First-principles data

CuAlSiTe4 (I-4) | HSE | ΔH_f: -0.33 eV atom⁻¹
Y4Ir3Au (P4/mmm) | r²SCAN | ΔH_f: -0.94 eV atom⁻¹
CuAlTe2 (I-42d), +1.5% biaxial strain in the (001) plane | r²SCAN | volume per atom: 27.7 Å^3/atom
Ta2WS2Se4 (P3m1) | HSE03 | average DOS within approximately ±0.2 eV of the Fermi level: 0.405 states/eV per atom
CuFeBr2I2 (P1) | HSE03 | calculated band gap E_g: 1.80 eV
Y2Ni8SiGe (Immm) | r²SCAN | cell parameter a: 5.019 Å | length of lattice vector b: 7.889 Å | c-axis lattice parameter: 8.200 Å | crystal density: 7.652 g/cm^3 | avg. NN distance r_NN: 2.435 Å | shortest Ni–neighbor distance in the first coordination shell: 2.363 Å
Fe4ZnGa (C2/m), moments aligned in the same direction | DFT-LDA | net spin moment: 1.37 μB/atom
Sb2TeO6 (Ccce) | SevenNet-l3i5 (machine-learned potential) | lowest optical-branch frequency at the BZ center (negative for an imaginary mode): -154.5 1/cm
CsScFe2F10 (Pmma) | r²SCAN | net spin moment: 0.00 μB/atom
YHg2Al2 (I4/mmm) | HSE | calculated band gap E_g: 0.00 eV
Ga4Te2SeS (Pm) | HSE06+D3 | shortest S–neighbor distance in the first coordination shell: 2.344 Å | d_max from S to its first coordination shell: 2.401 Å
Ta5Se4 (I4/m) | r²SCAN | ΔH_f: -0.55 eV atom⁻¹
SrCaRh2O6 (C2/m) | SevenNet-0 (machine-learned potential) | ΔH_f: -1.68 eV atom⁻¹
HfV8Mo2W (P3m1), under 2.5 GPa pressure | optPBE-vdW | calculated band gap E_g: 0.00 eV
RuCo3Ag (R3m), on the lattice of RuCo3Cu | GGA-PBEsol | average DOS within approximately ±0.2 eV of the Fermi level: 1.081 states/eV per atom | electron spin polarization in an energy window around E_F: -30.56 % | maximum local spin moment: 1.605 μ_B
CoWF6 (R-3) | HSE | maximum local spin moment: 2.771 μ_B